compound; space group; system; method; remark; result
Ru (elemental ruthenium); P63/mmc, hexagonal; W_Ru defect, 96 atoms in the defect-free supercell; r²SCAN; -; W magnetic moment 0.00 μB
HF adsorbed on Si-terminated PtSi(011) (axes b < a < c) precovered with 5.7 F per nm²; -; supercell area of 1.58 nm²; r2SCAN+rVV10//rev-vdW-DF2; "the same calculation in rev-vdW-DF2 missed its lab check on clean surfaces; the surface itself rearranges; the layer rearranges into a lower form than its reference"; "adsorbate binding energy (negative = attractive) -0.39 eV; weakening of adsorption relative to the clean surface (positive if weaker) -0.13 eV"
Ga2O3 (gallium sesquioxide); C2/m, monoclinic; β-gallia structure, lattice parameters b < c < a, monoclinic angle 104°, uniaxially strained normal to the (010) plane, laterally clamped; RPBE; "not checked against measurements; in r2SCAN an instability sets in before the peak"; "ideal strength with lateral strains fixed at zero (first peak in true stress) 26.6 GPa; ε_eng at peak tensile stress 19.6 %"
c-boron nitride; -; Br_N defect; G0W0 from r2SCAN + r2SCAN relaxation energies; "a charge may not be stable; the host's gap may be too narrow; not converged with the cell's size; not checked against measurements"; acceptor ionization energy (0/-) 6.31 eV
HfZrO4 (hafnium zirconate); Pc, monoclinic; Rh_Hf defect, polar orthorhombic phase, Hf and Zr in alternate (001) planes, charge +1, spin 1, about C1 symmetry, nucleus: O with 1 Rh at 1.95 Å, 1 Hf at 2.07 Å and 1 Zr at 2.22 Å, 1.95 Å from the atom with the most spin; r2SCAN on HSE06 geometries; in a test radical the isotropic part was over 25% off the all-electron value; "isotropic hyperfine interaction with the oxygen-17 nucleus -6.39 MHz; ¹⁷O anisotropic hfi parameter (A∥ − a)/2 -6.47 MHz"
short-circuited capacitor of tetragonal P4mm PbZr0.5Ti0.5O3(001) with Ni-terminated NiAl(001) electrodes; -; 17 cation planes thick, ending in PbO, ordered alloy, CsCl-type NiAl strained to fit the film, abrupt single-domain model, at the interface that the polarization points toward; r2SCAN+rVV10; not checked against measurements; "out-of-plane separation Δz between the film's outermost cations and the electrode's terminating plane 2.25 angstrom; interface-plane rumpling on the electrode side 0.42 angstrom; areal charge density σ of the nearer electrode half from Bader analysis -0.53 e/nm²; average Bader charge of the film's outermost O atoms -1.23 e; furthest extent of the film's oxygen beyond its last cation layer towards the electrode -0.13 angstrom"
InF3 (01-12); -; ligand transfer F* + SiCl3(CH3) → Cl* + SiFCl2(CH3), which hands Cl to a top In atom (originally bonded to 6 F), 1.17 nm² supercell; RPBE//r2SCAN+rVV10; "r2SCAN+rVV10 missed its lab check on barriers; a more strongly bound state lies off this path"; overall activation barrier including product desorption (maximum energy increase from any state to a subsequent one) 0.81 eV
clean (010) face of orthorhombic NiSi (Pnma, shortest axis b); -; "surface Ni atom (bonded to H and 5 Si, and to Si of the adsorbate; 0.2 Å above the adsorbate-free surface's top heavy atom) beside intact adsorbed SiH2(NEt2)2, θ = 0.44 nm⁻²"; RPBE ΔSCF on r2SCAN+rVV10 geometries; "its lab check passed, but had no case like this; the thin slab distorts; the surface is metastable, as it has a lower form; its calibration, in a metal, may not carry over"; Ni 2p3/2 core-level binding energy relative to E_F (calibrated against one experimental peak) 853.18 eV
silanol-terminated alpha-quartz SiO2(0001) (9.7 OH nm⁻², all geminal); -; ordered monolayer of the silanetriol C7H10O3Si (O-H* + R-Si(OH)3 → O-Si(OH)2R* + H2O, R = benzyl), 4.87 molecules/nm², 2 per cell; rev-vdW-DF2; "this kind of calculation missed its lab check; such changes were mostly too negative; the silanes aren't cross-linked; includes a rearrangement of the surface"; work function shift ΔΦ on coating (vacuum-level step, excluding band bending) -0.39 eV
amorphous multicomponent oxide with In, Ga and Zn cations in a mole ratio of 1:3:6; -; "Zn atom (with a share of the trapped electrons; neighbours O at 1.96, 2.02 and 2.03 Å; nearest metal Zn at 2.51 Å; 2.81 Å from the defect) at interstitial H (charge -1; as a hydroxyl; nearest metals Zn at 2.3 Å, Zn at 2.3 Å, Zn at 2.6 Å, Zn at 2.7 Å and In at 2.8 Å)"; r2SCAN ΔSCF; "not checked against measurements; a learned potential made the glass; metals trap two of the electrons, and in HSE06 such forms are almost never as stable as charge +1; without the cell's charged background, about 0.2 eV higher per unit of positive charge"; Zn 2p core-level binding energy shift relative to the Zn average in the defect-free film 0.04 eV
N_O substitutional defect near the amorphous SiO2–amorphous InGaZnO4 interface, model 2; -; 3.5 angstroms inside the InGaZnO4 (amorphous) from interface 1; TASK; "one site in one model; a metastable level in HSE06; the glass itself may hold the carrier; includes a wider rearrangement of the stack; an unsure charge correction; the same calculation in HSE06 missed its lab check"; "+5/+4 trap level above the valence band edge of amorphous InGaZnO4 2.01 eV; +4/+3 trap level above the valence band edge of amorphous InGaZnO4 2.25 eV"
amorphous In-Ga-Zn oxide (In:Ga:Zn = 5:1:3); -; O atom (bonded to 1 In, 1 Ga and 1 Zn at 1.88 to 2.14 Å), defect-free, quenched sample 5; LAK on r2SCAN geometries; "such values missed their lab check; a learned potential made the glass"; ¹⁷O quadrupole coupling constant (C_Q) 3.22 MHz
alpha-Al2O3; R-3c; La on Al's site next to La on Al's site, charge +1, spin 1/2, about C1 symmetry, nucleus: La with 10 O at 2.15 to 3.01 Å, part of the defect, 4.11 Å from the atom with the most spin; r2SCAN on HSE06 geometries; -; integrated spin magnetization in the atom's Voronoi volume 0.034 electrons
surface dissociation step Al(CH3)2ClF* + * → Al(CH3)2F* + Cl* on Al/Ru-terminated RuAl(110); -; -; harmonic transition-state theory on rev-vdW-DF2; "this method missed its lab check on barriers; an adsorbate has partly split"; "200 °C forward rate constant, log10(k/s⁻¹) 12.1; 300 °C forward rate constant, log10(k/s⁻¹) 12.2; 400 °C forward rate constant, log10(k/s⁻¹) 12.2"
aqueous conversion of [Zr(H3SiO4)2(OH)3(H2O)]⁻ (distorted octahedral, singlet, ligand bound by 2 O, protonated at O ×6) to [Zr(H3SiO4)2(OH)3]⁻ (trigonal bipyramidal, singlet, ligand bound by 2 O, protonated at O ×6); -; "balanced by liquid water; ligand, in any protonation state: silicate"; r2SCAN-D4/SMD//B3LYP-D4 with no outer waters; not checked against measurements; standard Gibbs free energy change at 25 °C 4.4 kJ mol⁻¹
antimony-doped diamond (Fd-3m, 0.781% of C sites substituted, 1.4×10²¹ cm⁻³); -; periodically doped with neutral impurities, r2SCAN cell parameters from before doping, excluding SOC; r²SCAN; the same calculation in HSE06 missed its lab check; "Fermi level position above the VBM 4.408 eV; electron optical effective mass 0.423 m_e; unscreened plasma frequency 2.13 eV"